| Formula | Space group | Method | Result |
|---|---|---|---|
| C₃H₁₀Cl₂N₂Pd | Pbcm | r2SCAN+rVV10 | minimum nitrogen–hydrogen bond distance d_min 1.02 Å; minimum hydrogen–carbon bond distance d_min 1.09 Å; minimum nitrogen–palladium bond distance d_min 2.04 Å; minimum hydrogen–chlorine bond distance d_min 2.28 Å |
| K2CeU2S6 | C2/m | r2SCAN+rVV10 | minimum uranium–sulfur bond distance d_min 2.76 Å; minimum cerium–sulfur bond distance d_min 2.84 Å; minimum potassium–sulfur bond distance d_min 3.21 Å |
| Ba₄Ag₅Au₂ | P2/m | r2SCAN | Ag–Ag nearest-neighbor distance 2.77 Å; minimum silver–gold bond distance d_min 2.80 Å; minimum barium–silver bond distance d_min 3.34 Å; minimum barium–gold bond distance d_min 3.37 Å |
| C10H10Cl10Cu3N2 | P-1 | r2SCAN+rVV10 | minimum nitrogen–hydrogen bond distance d_min 1.03 Å; minimum hydrogen–carbon bond distance d_min 1.08 Å; C–C nearest-neighbor distance 1.37 Å; minimum carbon–chlorine bond distance d_min 1.71 Å; minimum copper–chlorine bond distance d_min 2.24 Å |
| Rh2GeSi | Pmn21 | r2SCAN | minimum rhodium–silicon bond distance d_min 2.42 Å; minimum rhodium–germanium bond distance d_min 2.47 Å |
| YHfIn₆ | P4/mmm | r2SCAN | minimum hafnium–indium bond distance d_min 3.15 Å; In–In nearest-neighbor distance 3.15 Å; minimum yttrium–indium bond distance d_min 3.22 Å |
| Ti₅TaIr₆ | Immm | r2SCAN | minimum titanium–iridium bond distance d_min 2.59 Å; minimum titanium–tantalum bond distance d_min 2.76 Å |
| Mg₂NiCr₃S₈ | R3̄m | r2SCAN | minimum nickel–sulfur bond distance d_min 2.37 Å; minimum chromium–sulfur bond distance d_min 2.41 Å; minimum magnesium–sulfur bond distance d_min 2.41 Å |